Calculated properties

isolated slab with 4 metal-atom layers built from bulk P42/nmc HfO2 in the (001) orientation, indices in the a, b, c = 3.6, 3.6, 5.2 Å setting, adsorbate-free
functional: HSE06 on r2SCAN+rVV10 geometries
remark: this method missed its lab check; it may have no barrier to the lower form; only metastable; the k-mesh can miss a band edge
E_vac − E_VBM(bulk) averaged over both surfaces: 8.92 eV

freestanding (001)-oriented nonpolar Pbcn ZrO2 thin film with a thickness of 6 cation layers, indices in the a, b, c = 5.0, 5.6, 5.2 Å setting, adsorbate-free
functional: r2SCAN+rVV10
remark: not checked against measurements; the Pbcn crystal isn't quite a minimum; the film left that phase as it relaxed, and what it became depends on the search; the k-mesh can miss a band edge
energy from the valence band maximum to the vacuum level (average of both surfaces): 7.68 eV
mean of the top- and bottom-surface EAs: 3.71 eV
computed bandgap energy (counting any surface states): 4.0 eV

freestanding (110)-oriented Hf0.5Zr0.5O2 thin film 8 cation layers thick, cut from the ferroelectric orthorhombic Pca2_1 phase, polar axis c, Hf and Zr in alternate planes, in-plane lattice relaxed, with areas as cut, bare
functional: HSE06 on r2SCAN+rVV10 geometries
remark: this method missed its lab check; the k-mesh can miss a band edge
E_vac − E_VBM(bulk) averaged over both surfaces: 6.91 eV